Formula, Symmetry, Theory, Reflectance at a wavelength of 450 nm [%], Reflectance at a wavelength of 550 nm [%], Reflectance at a wavelength of 633 nm [%], Reflectance at a wavelength of 650 nm [%]
orthorhombic MgZn, "Cmcm, orthorhombic", r2SCAN, 83, 79, 78, 78
tetragonal Mg9In2Sn, "P4/mmm, tetragonal", r2SCAN, 79, 79, 79, 79
tetragonal Ni7AlSi2, "I4/mmm, tetragonal", r2SCAN, 50, 60, 64, 65
Rh3PdGa2, Pmc21, r2SCAN, 57, 65, 67, 66
orthorhombic CaPt5B2, "Immm, orthorhombic", r2SCAN, 55, 58, 60, 60
rhombohedral Hf5N4, "R-3m, rhombohedral", r2SCAN, 60, 68, 73, 73
orthorhombic CaMg2In, "Pmmn, orthorhombic", r2SCAN, 66, 67, 66, 66
Hf6PdBi2, P-62m, r2SCAN, 48, 51, 55, 57
HfCoPt2, I4/mmm, r2SCAN, 51, 50, 51, 51
Ca2IrCu2, C2/c, r2SCAN, 51, 54, 52, 52
rhombohedral LaRhBr, "R-3m, rhombohedral", r2SCAN+rVV10, 48, 54, 55, 53
monoclinic Zr6MoIn5, "P2/m, monoclinic", r2SCAN, 50, 53, 54, 54
cubic Rh2CuAl, "Fm-3m, cubic", r2SCAN, 52, 55, 55, 55
orthorhombic Pt3Cu2In, "Cmmm, orthorhombic", r2SCAN, 57, 54, 58, 58
ScRh4B4, P42/nmc, r2SCAN, 54, 52, 51, 51
tetragonal Mn3Pd4Al, "I4/mmm, tetragonal", r2SCAN, 56, 55, 56, 57
SrCaSbF2, I4mm, r2SCAN, 7, 62, 66, 66
rhombohedral LaMgPt4Al2, "R-3m, rhombohedral", r2SCAN, 53, 68, 69, 70
Pd2Pt6Cu, P-6m2, r2SCAN, 68, 69, 74, 75
rhombohedral GaSn2, "R-3m, rhombohedral", r2SCAN, 88, 87, 83, 82
rhombohedral CaNbO3, "R3c, rhombohedral", r2SCAN, 6, 3, 36, 43
tetragonal LaMgPd2Al, "P4/nmm, tetragonal", r2SCAN, 46, 57, 63, 64
tetragonal CaAg2InS4, "I-42m, tetragonal", r2SCAN, 26, 19, 16, 16
orthorhombic Y2Pd, "Pnma, orthorhombic", r2SCAN, 39, 51, 53, 54